Simulation summary

crystal & symmetry & theory & remark & formation energy [eV atom⁻¹] \\
\hline
Bi$_3$Zn$_4$Sr$_4$AsF$_4$ & I4mm, #107 & r2SCAN+D3(BJ) & doubtful: it includes the strain energy of another functional's geometry & -1.93 \\
Co$_{12}$W$_2$Ta & I4/m, #87 & r2SCAN meta-GGA & doubtful: it includes the strain energy of another functional's geometry & 0.08 \\
Zn$_3$CdS$_3$Te & Imm2, #44 & PET-OMat-S (machine-learned potential) & - & -0.64 \\
Nb$_4$TaHfN$_6$ & P$\bar{6}$m2, #187 & optB88-vdW & doubtful: it includes the strain energy of another functional's geometry & -1.42 \\
Ba2AgSbO6 & I4/m & r2SCAN+D4 & - & -1.95 \\
Ag$_4$PdCa$_5$ & P4/mmm, #123 & r2SCAN meta-GGA & - & -0.36 \\
Co$_8$W & I4/mmm, #139 & r2SCAN meta-GGA & - & 0.12 \\
AgAl$_3$Cu$_{12}$ & C2/m, #12 & GGA-PBEsol & doubtful: it relaxed to a cell whose proportions differ from the given one's by over 8% & -0.12 \\
Ru$_2$Cr & C2/m, #12 & HSE06 hybrid DFT & doubtful: it includes the strain energy of another functional's geometry & 0.46 \\
TlInZrBr6 & R3 & optB88-vdW & - & -1.60 \\
SnTiSe$_4$ & P2/c, #13 & DFT-LDA & - & -0.69 \\
In$_5$TiZr$_4$ & P4/mmm, #123 & r2SCAN meta-GGA & - & -0.40 \\